Calculated properties

Si-La-Mg-K-O glass (cation ratio Si:La:Mg:K = 64:22:8:6) by r2SCAN+rVV10 (remark: a learned potential made the glass) → harmonic heat capacity (100 K) 0.230 J/(g K), harmonic heat capacity (150 K) 0.340 J/(g K), harmonic heat capacity (200 K) 0.428 J/(g K), harmonic heat capacity (250 K) 0.499 J/(g K), harmonic heat capacity (300 K) 0.556 J/(g K), harmonic heat capacity (400 K) 0.640 J/(g K)
FeCoB metallic glass (atomic ratio Fe:Co:B = 55:34:11) by r2SCAN meta-GGA (remark: a learned potential made the glass) → harmonic heat capacity (500 K) 0.460 J/(g K), harmonic heat capacity (600 K) 0.466 J/(g K)
a-La21.8Hf15.2O63 by r2SCAN+rVV10 (remark: a learned potential made the glass) → harmonic heat capacity (500 K) 0.341 J/(g K), harmonic heat capacity (600 K) 0.349 J/(g K)
a-Al21.2La18.8O60 by r2SCAN+rVV10 (remark: a learned potential made the glass) → harmonic heat capacity (500 K) 0.529 J/(g K), harmonic heat capacity (600 K) 0.549 J/(g K)
a-GeAsTeSe (atomic ratio Ge:As:Te:Se = 26:28:18:28) by r2SCAN+rVV10 (remark: a learned potential made the glass) → harmonic heat capacity (100 K) 0.206 J/(g K), harmonic heat capacity (150 K) 0.245 J/(g K), harmonic heat capacity (200 K) 0.264 J/(g K), harmonic heat capacity (250 K) 0.274 J/(g K), harmonic heat capacity (300 K) 0.279 J/(g K), harmonic heat capacity (400 K) 0.285 J/(g K)
a-Al26.4Si11.3O62.3 by r2SCAN+rVV10 (remark: a learned potential made the glass) → harmonic heat capacity (100 K) 0.236 J/(g K), harmonic heat capacity (150 K) 0.404 J/(g K), harmonic heat capacity (200 K) 0.551 J/(g K), harmonic heat capacity (250 K) 0.672 J/(g K), harmonic heat capacity (300 K) 0.771 J/(g K), harmonic heat capacity (400 K) 0.912 J/(g K)
a-GeSbTeSe (atomic ratio Ge:Sb:Te:Se = 13:15:48:24) by r2SCAN+rVV10 (remark: a learned potential made the glass) → harmonic heat capacity (100 K) 0.182 J/(g K), harmonic heat capacity (150 K) 0.205 J/(g K), harmonic heat capacity (200 K) 0.215 J/(g K), harmonic heat capacity (250 K) 0.221 J/(g K), harmonic heat capacity (300 K) 0.224 J/(g K), harmonic heat capacity (400 K) 0.227 J/(g K)
a-Si–Ca–O–N (29.7 at.% Si, 14 at.% Ca, 22.6 at.% O and 33.8 at.% N) by r2SCAN+rVV10 (remark: a learned potential made the glass) → harmonic heat capacity (100 K) 0.235 J/(g K), harmonic heat capacity (150 K) 0.384 J/(g K), harmonic heat capacity (200 K) 0.511 J/(g K), harmonic heat capacity (250 K) 0.616 J/(g K), harmonic heat capacity (300 K) 0.702 J/(g K), harmonic heat capacity (400 K) 0.828 J/(g K)
a-Si–O–Ca–Na–Mg (24.9 at.% Si, 60.1 at.% O, 3.7 at.% Ca, 9.3 at.% Na and 2.1 at.% Mg) by r2SCAN+rVV10 (remark: a learned potential made the glass) → harmonic heat capacity (100 K) 0.322 J/(g K), harmonic heat capacity (150 K) 0.481 J/(g K), harmonic heat capacity (200 K) 0.605 J/(g K), harmonic heat capacity (250 K) 0.705 J/(g K), harmonic heat capacity (300 K) 0.786 J/(g K), harmonic heat capacity (400 K) 0.906 J/(g K)
a-GaSbSe (atomic ratio Ga:Sb:Se = 28:12:60) by r2SCAN+rVV10 (remark: a learned potential made the glass) → harmonic heat capacity (100 K) 0.213 J/(g K), harmonic heat capacity (150 K) 0.255 J/(g K), harmonic heat capacity (200 K) 0.274 J/(g K), harmonic heat capacity (250 K) 0.285 J/(g K), harmonic heat capacity (300 K) 0.291 J/(g K), harmonic heat capacity (400 K) 0.297 J/(g K)
a-GeSiSe (atomic ratio Ge:Si:Se = 28:23:49) by r2SCAN+rVV10 (remark: a learned potential made the glass) → harmonic heat capacity (500 K) 0.367 J/(g K), harmonic heat capacity (600 K) 0.371 J/(g K)
a-Si29Zr4.3O66.7 by r2SCAN+rVV10 (remark: a learned potential made the glass; the cells have voids) → harmonic heat capacity (500 K) 0.869 J/(g K), harmonic heat capacity (600 K) 0.924 J/(g K)
a-AsS (atomic ratio As:S = 21:79) by r2SCAN+rVV10 (remark: a learned potential made the glass) → harmonic heat capacity (500 K) 0.580 J/(g K), harmonic heat capacity (600 K) 0.588 J/(g K)
a-Al20.6Hf9.5La8O61.9 by r2SCAN+rVV10 (remark: a learned potential made the glass) → harmonic heat capacity (100 K) 0.156 J/(g K), harmonic heat capacity (150 K) 0.242 J/(g K), harmonic heat capacity (200 K) 0.312 J/(g K), harmonic heat capacity (250 K) 0.367 J/(g K), harmonic heat capacity (300 K) 0.409 J/(g K), harmonic heat capacity (400 K) 0.465 J/(g K)
amorphous B70Na30 oxide by r2SCAN+rVV10 (remark: a learned potential made the glass) → harmonic heat capacity (500 K) 1.22 J/(g K), harmonic heat capacity (600 K) 1.31 J/(g K)
a-Hf18.2Al14.9Zn4.1O62.8 by r2SCAN+rVV10 (remark: a learned potential made the glass) → harmonic heat capacity (100 K) 0.137 J/(g K), harmonic heat capacity (150 K) 0.213 J/(g K), harmonic heat capacity (200 K) 0.277 J/(g K), harmonic heat capacity (250 K) 0.326 J/(g K), harmonic heat capacity (300 K) 0.364 J/(g K), harmonic heat capacity (400 K) 0.413 J/(g K)
CoFeNb metallic glass (atomic ratio Co:Fe:Nb = 49:33:18) by r2SCAN meta-GGA (remark: a learned potential made the glass) → harmonic heat capacity (500 K) 0.378 J/(g K), harmonic heat capacity (600 K) 0.381 J/(g K)
a-Hf25.6Si5.7Al2.4O66.3 by r2SCAN+rVV10 (remark: a learned potential made the glass) → harmonic heat capacity (500 K) 0.370 J/(g K), harmonic heat capacity (600 K) 0.385 J/(g K)
amorphous C63Si21N16 at 2.196 g/cm³ by r2SCAN+rVV10 (remark: a learned potential made the glass) → harmonic heat capacity (100 K) 0.181 J/(g K), harmonic heat capacity (150 K) 0.344 J/(g K), harmonic heat capacity (200 K) 0.503 J/(g K), harmonic heat capacity (250 K) 0.648 J/(g K), harmonic heat capacity (300 K) 0.775 J/(g K), harmonic heat capacity (400 K) 0.977 J/(g K)
FeCoZr metallic glass (atomic ratio Fe:Co:Zr = 62:28:10) by r2SCAN meta-GGA (remark: a learned potential made the glass; some cells are partly ordered) → harmonic heat capacity (100 K) 0.233 J/(g K), harmonic heat capacity (150 K) 0.311 J/(g K), harmonic heat capacity (200 K) 0.350 J/(g K), harmonic heat capacity (250 K) 0.371 J/(g K), harmonic heat capacity (300 K) 0.383 J/(g K), harmonic heat capacity (400 K) 0.396 J/(g K)
a-Si26.1Mg7.1P2.1O64.7 by r2SCAN+rVV10 (remark: a learned potential made the glass; the cells have voids) → harmonic heat capacity (100 K) 0.275 J/(g K), harmonic heat capacity (150 K) 0.432 J/(g K), harmonic heat capacity (200 K) 0.563 J/(g K), harmonic heat capacity (250 K) 0.670 J/(g K), harmonic heat capacity (300 K) 0.760 J/(g K), harmonic heat capacity (400 K) 0.895 J/(g K)
amorphous Zr67Si33 oxide by r2SCAN+rVV10 (remark: a learned potential made the glass) → harmonic heat capacity (500 K) 0.626 J/(g K), harmonic heat capacity (600 K) 0.654 J/(g K)
a-Nb18.2Ti5.8Hf3.9Zr2.4O69.7 by r2SCAN+rVV10 (remark: a learned potential made the glass) → harmonic heat capacity (100 K) 0.183 J/(g K), harmonic heat capacity (150 K) 0.282 J/(g K), harmonic heat capacity (200 K) 0.359 J/(g K), harmonic heat capacity (250 K) 0.416 J/(g K), harmonic heat capacity (300 K) 0.459 J/(g K), harmonic heat capacity (400 K) 0.515 J/(g K)
a-Zn21.1Ga11.4Si7.2Ge2.5O57.7 by r2SCAN+rVV10 (remark: a learned potential made the glass) → harmonic heat capacity (500 K) 0.624 J/(g K), harmonic heat capacity (600 K) 0.648 J/(g K)